Simulation summary

| Crystal | System | Functional | Remark | Initial-state Zn 1s core-level shift (CLS) from the mean binding energy of all Zn sites, averaged over the 9 with 4 O nearest neighbours [eV] |
|---|---|---|---|---|
| amorphous multicomponent oxide with In, Ga and Zn cations in a mole ratio of 2:3:1 | 12 Zn atoms, pristine, quenched model 6 | r2SCAN meta-GGA | not checked against measurements; a learned potential made the glass | -0.01 |